1. SnB2S4 [Cccm, orthorhombic], conduction-band electrons: r²SCAN + spin-orbit coupling highest power factor over relaxation time (300 K) 14 ×10¹⁰ W/(m K² s), highest power factor over relaxation time (600 K) 30 ×10¹⁰ W/(m K² s), highest power factor over relaxation time (900 K) 40 ×10¹⁰ W/(m K² s)
2. Ca2Ag3TaO6 [C2/m], electrons: HSE06 + spin-orbit coupling highest power factor over relaxation time (300 K) 4.3 ×10¹⁰ W/(m K² s), highest power factor over relaxation time (600 K) 12 ×10¹⁰ W/(m K² s), highest power factor over relaxation time (900 K) 25 ×10¹⁰ W/(m K² s)